[GGA-PBE] CrFeNi2P2 [P-62m], +1.5% biaxial strain in the (0001) plane: volume = 11.5 Å^3/atom
[vdW-DF] GeWSe4 [P2/m]: volume = 26.0 Å^3/atom
[GGA-PBEsol] ZrTaSi2 (zirconium tantalum silicide) [P21/m], -1.6% [001] uniaxial strain: volume = 16.0 Å^3/atom
[PET-OMat-S (machine-learned potential)] BiSi2NbO8 [I-4m2], +0.75% [001] uniaxial strain: volume = 12.0 Å^3/atom
[GGA-PBEsol] SnSi3O8 [C2/m], +2% (010) biaxial strain: volume = 9.1 Å^3/atom
[PBE+U] Rb5Fe2CrO6 (rubidium iron chromium oxide) [I-42d]: volume = 21.0 Å^3/atom
[rev-vdW-DF2] W2Mo2SeTe7 [P3m1], -2% (0001) biaxial strain: volume = 24.2 Å^3/atom
[PET-OMat-S (machine-learned potential)] Ta-Nb compound TaNb [P4/nmm], P4/nmm ordering, 25% unlike pairs: volume = 18.3 Å^3/atom
[SevenNet-l3i5+D3(BJ) (machine-learned potential)] SbGa3O6 [R3]: volume = 11.0 Å^3/atom
[SevenNet-l3i5 (machine-learned potential)] Na2LiNbO4 (sodium lithium niobium oxide) [P-6m2]: volume = 13.3 Å^3/atom
[PET-OMat-S (machine-learned potential)] In2AsSb [P-4m2]: volume = 33.0 Å^3/atom
[GGA-PBE] Cd2SeTe [R3m], +2.4% (0001) biaxial strain: volume = 33.9 Å^3/atom